Simulation summary

perovskite CaTiO3 with 2 Nd for Ca and 1 Ca vacancy in 8 formula units, lowest arrangement found, stress-free, space group Pmm2, pseudocubic axes a ≤ b ≤ c by PBEsol on r²SCAN+rVV10 geometries (remark: not checked against measurements) → mean Born effective charge of Ti along a 6.45 e, mean Born effective charge of Ti along b 6.85 e, mean Born effective charge of Ti along c 6.03 e, mean Born effective charge of O along a -2.98 e, mean Born effective charge of O along b -3.13 e, mean Born effective charge of O along c -2.90 e
perovskite SrTiO3:Ba,Hf (4 Ba_Sr + 4 Hf_Ti per 8 f.u.), 1 SQS, stress = 0, SG Cc, pseudocubic a ≤ b ≤ c by PBEsol on r²SCAN+rVV10 geometries (remark: not checked against measurements) → mean Born effective charge of Ti along a 6.02 e, mean Born effective charge of Ti along b 5.86 e, mean Born effective charge of Ti along c 5.86 e, mean Born effective charge of Hf along a 6.15 e, mean Born effective charge of Hf along b 6.16 e, mean Born effective charge of Hf along c 6.16 e